Computed values

Formula  Space group  Functional  Formation energy [eV/atom]
Ca2ZnCdAs2  P2/m  DFT-PBEsol  -0.72